DFT results

| Compound | Space group | Case | experiment | Method | Remark | Result |
|---|---|---|---|---|---|---|
| Si-II | - | (1 1 0) face, 16.9-Å-thick slab | - | WC | - | density of states within about 0.2 eV of the Fermi level 0.438 states/eV per atom |
| ZrTiSi4 | F222 | (110) surface, 6.4 Å film | - | GGA-PBEsol | doubtful: it includes the strain energy of another functional's geometry | surface energy 2.23 J/m2 |
| Ba1 Ca1 O6 Ti2 | No. 123 | - | - | rigid-ion Morse (force field) | - | volume 12.1 Å³/atom |
| Ga2 In1 N3 | No. 186 | neutral v_Ga (site 1 of 2), calculated in a cell of 36 atoms | - | GGA-PBEsol | doubtful: the moment doesn't fit the electron count, so bands are partly filled on this k-mesh | calculated gap between filled and empty levels 0.000 eV |
| C1 Ge1 Si2 | No. 156 | Ga_Si (3-fold site), sublattice concentration 1/18 | - | MACE-MPA-0 (machine-learned potential) | doubtful: it relaxed to a cell whose proportions differ from the given one's by over 8% | substitution energy -0.19 eV |
| Mo1 S1 Se3 W1 | - | free-standing 2D crystal | - | GGA-PBEsol | doubtful | electron affinity 3.58 eV |
| MoAsBr | R3m | - | - | r2SCAN+rVV10 | - | calculated smallest direct gap 0.973 eV |
| ordered Sn₀.₅Si₀.₅O₂ | No. 65 | neutral v_O (next to 1 Si and 2 Sn), biaxially strained by +2% in the (001) plane (tetragonal {001}), cell of 24 atoms | - | GGA-PBEsol | - | mean outward shift of the defect site's first shell of neighbours -0.090 Å; largest shift of a host atom 0.213 Å |
| Al2 In4 P1 Sb5 | No. 156 | neutral Al_In (site 1 of 4), calculated in a cell of 36 atoms | - | GGA-PBEsol | - | mean outward shift of the defect site's first shell of neighbours -0.131 Å; largest shift of a host atom 0.133 Å |
| Cd1 O4 Pb3 | No. 99 | free-standing 2D crystal, 1 ML | - | rev-vdW-DF2 | - | electron affinity 2.83 eV |
| tetragonal PbWO₄ | - | (0 0 1) face, 11.9-Å-thick slab | bulk PbWO4 (scheelite, I41/a): band gap 3.9 eV | GGA-PBE | - | calculated band gap 3.25 eV |
| Co1 Pd1 | No. 166 | (101̄0) face, 5.3-Å-thick slab | - | GGA-PBEsol | - | work function 4.77 eV |